formula & symmetry & case & functional & remark & result & observed \\
\hline
SrMgZn$_2$Ge$_2$ & P$\bar{3}$m1 & (11$\bar{2}$0) surface, 6.4-Å-thick slab & DFT-HSE06 & - & calculated energy band gap 0.00 eV & - \\
LaZnAl & Pnma & (110) surface, 7.9 Å film & DFT-r2SCAN & - & surface energy 1.32 J/m2 & - \\
Mg3Hf2ZrN6 & C2/m & - & PET-OMat-S (machine-learned potential) & - & atomic volume 11.4 Å3/atom & - \\
Sr2AgAl & P21/m & - & TM & doubtful: it includes the strain energy of another functional's geometry & ΔE$_f$ -0.11 eV atom⁻¹ & - \\
Ti2C & - & (100) film, about 10 Å thick, with Ta for the outermost Ti & DFT (LDA) & - & work function 3.77 eV & - \\
LaNiGe2 & Pnma & - & DFT (LDA) & doubtful: it includes the strain energy of another functional's geometry & ΔE$_f$ -0.70 eV atom⁻¹ & - \\
NbCuAl & I4mm & (100) surface, 8.6-Å-thick slab & BEEF-vdW & doubtful: it includes the strain energy of another functional's geometry & surface energy 2.15 J/m2 & - \\
MgZr$_3$Pt$_2$PdAl$_2$ & Amm2 & (110) surface, 6.9-Å-thick slab & optPBE-vdW & doubtful: it includes the strain energy of another functional's geometry & surface energy 1.79 J/m2 & - \\
ordered Ge$_{0.6}$Si$_{0.4}$ & Imm2 & Sn$_{\mathrm{Si}}$ (site 2 of 4), 1 in every 20 substituted & DFT-HSE06 & - & calculated largest energy gap near the Fermi level 0.870 eV; calculated energy gap between occupied and unoccupied states 0.870 eV & Ge0.6Si0.4 (alloy, amorphous): optical gap 1.53 eV (film, hydrogenated (about 10 at.% H), E04 gap (absorption 10^4 cm-1), photothermal deflection spectroscopy) \\
Co & - & (0001)-oriented film, ca. 15 Å thick, outermost cobalt exchanged for copper & DFT-r2SCAN & doubtful & DOS spin polarization near E$_F$ -59.16 % & - \\
TaNb$_2$N$_3$ & P$\bar{3}$m1 & O$_{\mathrm{N}}$ (site 4 of 4), 1 in every 24 substituted & DFT-PBEsol & - & substitution energy -0.64 eV & - \\
Mn & P6$_3$/mmc & (0001) surface, 15.9-Å-thick slab & vdW-DF3-opt1 & - & DOS within ~0.2 eV of E$_F$ 1.244 states/eV per atom & - \\
Pd$_8$AuZn$_2$ & C2/m & - & r²SCAN+SOC & - & DOS within ~0.4 eV of E$_F$ 0.773 states/eV per atom & - \\
Sn2S3Se & C2/m & sheet, 2 layers & HSE06+D3 & - & calculated energy band gap 1.87 eV & - \\
AlAsO4 & Cmmm & - & DFT-HSE06 & - & calculated E$_g$ (direct) 3.558 eV; hole effective mass (harmonic mean over directions) 1.255 m0 & - \\
Ti4MnRh3 & P4/mmm & - & DFT-r2SCAN & - & cell length a 2.985 Å; length of lattice vector c 12.79 Å & - \\